1. monoclinic LuMoO₄ [C2/c]: r²SCAN+rVV10 magnetic moment 0.0 μB/atom
2. tetragonal YNbPt₆ [P4/mmm]: DFT-r2SCAN magnetic moment 0.0 μB/atom
3. Nb5Ge3B [P63/mcm]: DFT-r2SCAN magnetic moment 0.0 μB/atom
4. Zn2Pt3O8 [C2/m]: r²SCAN+U magnetic moment 0.0 μB/atom
5. AgZn2AlTe4 [I-4]: DFT-HSE06 magnetic moment 0.0 μB/atom
6. tetragonal YPt₂Al₂ [I4/mmm]: DFT-r2SCAN magnetic moment 0.0 μB/atom
7. tetragonal CaCu₄P₃ [P4/mmm]: DFT-r2SCAN magnetic moment 0.0 μB/atom
8. hexagonal MgRh₆P₄ [P-6m2]: DFT-r2SCAN magnetic moment 0.0 μB/atom
9. orthorhombic Ta₃O₈ [Pmma]: r²SCANh (remark: the magnetic order is undecided) magnetic moment 0.1 μB/atom
10. orthorhombic NbSiO₄ [Pmmn]: DFT-HSE06 magnetic moment 0.0 μB/atom
11. hexagonal RbTe [P6₃/mmc]: r²SCAN+rVV10 magnetic moment 0.0 μB/atom
12. triclinic Co₃Ge₂Si [P1]: DFT-r2SCAN magnetic moment 0.0 μB/atom
13. scheelite-type KReO₄: DFT-r2SCAN magnetic moment 0.0 μB/atom
14. orthorhombic VFeP [Pnma]: DFT-r2SCAN magnetic moment 0.0 μB/atom
15. rhombohedral Sr₃Al₂O₆ [R-3c]: DFT-r2SCAN magnetic moment 0.0 μB/atom
16. orthorhombic SrSn₃Se₄ [Cmmm]: DFT-r2SCAN magnetic moment 0.0 μB/atom
17. monoclinic CaCuMn₂O₆ [C2/m]: r²SCAN+U magnetic moment 0.0 μB/atom
18. trigonal CrTiO₄(SO₄) [P3]: r²SCAN+U magnetic moment 0.0 μB/atom
19. trigonal Lu₂Pd₃Ga [P-3m1]: DFT-r2SCAN magnetic moment 0.0 μB/atom
20. monoclinic Ge₃Te₄ [C2/m]: DFT-r2SCAN magnetic moment 0.0 μB/atom
21. tetragonal Fe₅Ag₄ [I4/mmm]: DFT-r2SCAN magnetic moment 1.6 μB/atom
22. orthorhombic Cu₂SiTe₂S [Cmc2₁]: DFT-r2SCAN magnetic moment 0.0 μB/atom
23. CaVOS2 [C2/m]: r²SCAN+rVV10 magnetic moment 0.2 μB/atom
24. rhombohedral Cu₃Zr₃Te₈ [R-3m]: DFT-r2SCAN magnetic moment 0.0 μB/atom
25. CeOs2RhB2 [Cmmm]: DFT-r2SCAN (remark: the magnetic order is undecided) magnetic moment 0.1 μB/atom
26. orthorhombic CaLaZn₁₀ [Pmmm]: DFT-r2SCAN magnetic moment 0.0 μB/atom
27. monoclinic Ca₃Ga₂P₄ [C2/c]: DFT-HSE06 magnetic moment 0.0 μB/atom
28. monoclinic La₄Co₂Sn₅ [C2/m]: DFT-r2SCAN (remark: the magnetic order is undecided) magnetic moment 0.3 μB/atom
29. Ta2V3Si [P63/mmc]: DFT-r2SCAN magnetic moment 0.0 μB/atom
30. tetragonal Cd₂ZrO₄ [P4₃22]: DFT-HSE06 magnetic moment 0.0 μB/atom
31. Zn2GeO4 [Imma]: r²SCAN+U magnetic moment 0.0 μB/atom
32. defect chalcopyrite Hg₂SnSe₄ [I-4]: DFT-HSE06 magnetic moment 0.0 μB/atom